Compound; Space group; Method; net spin moment [μB per atom]
MgLa2O4; Pbcm, #57; r2SCAN; 0.00
CsKAs; R-3m; r2SCAN; 0.00
K2HfO3; Cmcm; r2SCAN0; 0.00
imiterite (HgAg2S2); -; r2SCAN; 0.00